First-principles data

[DD-PBE0 on HSE06 geometries] wurtzite GaN (P63mc), In on Ga's site next to a vacancy of N, charge +2, spin 1/2, about Cs symmetry, nucleus: Ga with 4 N at 1.92 to 2.01 Å, 5.19 Å from the atom with the most spin: ⁶⁹Ga quadrupole coupling constant = 19.6 MHz, spin density integrated over the atom's Voronoi cell = 0.004 electrons
[DD-PBE0 on HSE06 geometries] beta-gallium oxide (C2/m, monoclinic), calcium incorporated on the gallium sublattice (Ca_Ga), charge +1, spin 1, on the Ga site with 6 O at a mean 2.00 Å, about C1 symmetry, nucleus: Ga with 4 O at 1.81 to 1.91 Å, 1.91 Å from the atom with the most spin: ⁶⁹Ga quadrupole coupling constant = 38.2 MHz, spin density integrated over the atom's Voronoi cell = -0.005 electrons